formula  symmetry  system  theory  remark  result
orthorhombic ordered CdSe0.25S0.75  Pmn2_1  cadmium vacancy (V_Cd), Wyckoff site 2a, (x, y, z) = (0, 0.16, 0), atomic chemical potentials minimizing the defect formation energy  r2SCAN+rVV10 with HSE06 band edges  further charges may be stable  formation energy with Fermi level in mid gap 2.19 eV
cubic ordered AlSb0.25As0.75  P-43m  neutral arsenic vacancy (V_As), As-rich conditions  r2SCAN+rVV10  -  unrelaxed formation energy 4.67 eV; change of net moment 0.9 μB
bulk 2H-MoS2  P6_3/mmc  nitrogen–vacancy pair moving on the sulfur sublattice, q = +1  r²SCAN  In r2SCAN, at the highest saddle, a mostly empty level lies below the host's valence edge, so the defect may not quite hold this charge there  migration barrier (within the (0 0 1) plane) 3.34 eV; top of the highest hop in which the guest moves 3.34 eV
monoclinic Fe(SCN)2  C2/m  -  r2SCAN+rVV10  -  layer thickness between outermost nuclei 3.23 Å; layer spacing in the crystal 5.89 Å; shortest contact between layers 3.56 Å
triclinic Sr3Ge2B6O16  P-1  (0 1 1) slab, O termination above SrO, from the bulk band edges  HSE  -  ionization potential 7.90 eV
HfZrO4  Pc  Al on Hf's site next to a vacancy of O, an ordered alloy  HSE  -  net spin moment (charge +2) 1 μB; net spin moment (charge +1) 0 μB; net spin moment (charge 0) 1 μB; net spin moment (charge -1) 0 μB; net spin moment (charge -3) 0 μB
In3Te4  R-3m  (10-14) surface, ending in half a plane of In over Te  r2SCAN+rVV10  -  surface energy 0.44 J/m2
tetragonal IrIn3  P4_2/mnm  (1 0 0) slab, 2 In termination above IrIn2 and, on the other side, IrIn2 termination above IrIn2  r²SCAN  -  mean surface energy 0.88 J/m²; mean tensile surface stress averaged over directions 1.7 N/m
keatite (SiO2)  P4_32_12  neutral oxygen vacancy (V_O), 8b site (0.14, 0.21, 0.15), under O-rich conditions  r²SCAN  -  unrelaxed formation energy 6.82 eV; change of net moment 0.0 μB
monoclinic ordered SrTe0.75S0.25  P2/c  (0 1 0) slab, Sr2TeS termination above 2 Sr, from the bulk band edges  r2SCAN+rVV10  -  ionization potential 4.40 eV
orthorhombic NbMoO4  Cmmm  (1 1 1) slab, 2 O termination above NbMo  r2SCAN+U  -  moment within spheres of topmost atoms (Mo) 1.59 μB
orthorhombic SrZrO3  Pnma  (1 0 0) slab, 2 O termination above SrO, from the bulk band edges  r²SCAN  -  ionization potential 6.50 eV